DFT results

O vacancy next to 2 substitutional N on 2 neighboring O sites, near the interface of amorphous La2O3 on amorphous SiO2, 1.8 angstroms inside the La2O3 (amorphous) from interface 1 by r²SCAN (remark: one site in one model; shallow levels aren't counted; involves a charge at which two N have bonded as N2 or its anion; the defect moves or rebonds away from this site; includes a wider rearrangement of the stack) → stable charge with the Fermi level at the VBM of amorphous La2O3 6 e, stable charge with the Fermi level at the CBM of amorphous La2O3 0.00 e
oxygen vacancy with incorporated nitrogen near the interface between amorphous La2O3 and the amorphous HfO2 beneath it, 0.5 angstroms inside the HfO2 (amorphous) from interface 1 by HSE (remark: one site in one model; shallow levels aren't counted; includes a wider rearrangement of the stack; a more oxidized form may be more stable) → stable charge with the Fermi level at the VBM of amorphous La2O3 5 e, stable charge with the Fermi level at the CBM of amorphous La2O3 -1 e